PET-OMat-S (machine-learned potential) predicts that Au₅Hf (Cmmm, orthorhombic) has a shear modulus (Hill average) of 22.93 GPa, a Young's modulus (Hill average) of 65.11 GPa, a Poisson's ratio (Hill average) of 0.420, a longitudinal speed of sound in a polycrystal of 3.080 km/s, a transverse speed of sound in a polycrystal of 1.144 km/s and an elastic Debye temperature of 146.5 K.

PET-OMat-S (machine-learned potential) gives Ni₂Co₃Ru (Amm2, orthorhombic) a shear modulus (Hill average) of 96.41 GPa, a Young's modulus (Hill average) of 245.6 GPa, a Poisson's ratio (Hill average) of 0.274, a longitudinal speed of sound in a polycrystal of 5.664 km/s, a transverse speed of sound in a polycrystal of 3.162 km/s and an elastic Debye temperature of 466.4 K.

PET-OMat-S (machine-learned potential) predicts that Bi₂Ag₂NaRb₃ (Pm, monoclinic) has a shear modulus (Hill average) of 4.80 GPa, a Young's modulus (Hill average) of 12.73 GPa, a Poisson's ratio (Hill average) of 0.326, a longitudinal speed of sound in a polycrystal of 1.947 km/s, a transverse speed of sound in a polycrystal of 0.990 km/s and an elastic Debye temperature of 97.66 K.

MACE-MPA-0 (machine-learned potential) predicts that RuCo5 (Cmmm) has a shear modulus (Hill average) of 109.1 GPa, a Young's modulus (Hill average) of 277.1 GPa, a Poisson's ratio (Hill average) of 0.270, a longitudinal speed of sound in a polycrystal of 6.027 km/s, a transverse speed of sound in a polycrystal of 3.383 km/s and an elastic Debye temperature of 496.7 K.

PET-MAD-S 1.6 (machine-learned potential) predicts that Ag₂Lu (P6/mmm, hexagonal) has a shear modulus (Hill average) of 22.39 GPa, a Young's modulus (Hill average) of 61.31 GPa, an elastic constant C11 of 133.8 GPa, an elastic constant C12 of 91.51 GPa, an elastic constant C13 of 45.61 GPa and an elastic constant C33 of 96.82 GPa.

PET-OMAD-S (machine-learned potential) predicts that K₂CaSe₂ (P-3m1, trigonal) has a shear modulus (Hill average) of 10.78 GPa, a Young's modulus (Hill average) of 27.81 GPa, an elastic constant C11 of 38.19 GPa, an elastic constant C12 of 19.08 GPa, an elastic constant C13 of 16.00 GPa and an elastic constant C33 of 25.58 GPa.

PET-OMAD-S (machine-learned potential) gives Li3PSSe3 (Cm) a shear modulus (Hill average) of 9.35 GPa, a Young's modulus (Hill average) of 25.43 GPa, a Poisson's ratio (Hill average) of 0.359, a longitudinal speed of sound in a polycrystal of 3.709 km/s, a transverse speed of sound in a polycrystal of 1.739 km/s and an elastic Debye temperature of 209.5 K.

MACE-MPA-0 (machine-learned potential) gives PdIr₄Nb₅ (P4/mmm, tetragonal) a shear modulus (Hill average) of 98.91 GPa, a Young's modulus (Hill average) of 260.8 GPa, an elastic constant C11 of 401.7 GPa, an elastic constant C12 of 149.4 GPa, an elastic constant C13 of 162.1 GPa and an elastic constant C33 of 400.0 GPa.